According to r²SCAN, the monoclinic In<sub>3</sub>Rh<sub>2</sub>Y<sub>2</sub> (001) surface in C2/m, no. 12 (top layer In, then Y) has a mean tensile surface stress (τ<sub>11</sub> + τ<sub>22</sub>)/2 of 1.0 N/m. At the r²SCAN+rVV10 with HSE06 band edges level, the Br<sub>i</sub> defect in monoclinic rubidium tetrabromoaurate (RbAuBr<sub>4</sub>) in P2<sub>1</sub>/c, no. 14 (equilibrated with the crystal's decomposition phases) shows a formation energy (charge +1, Fermi level at VBM) of 0.40 eV, a formation energy (charge 0, Fermi level at VBM) of 1.49 eV and a formation energy (charge -1, Fermi level at VBM) of 3.26 eV.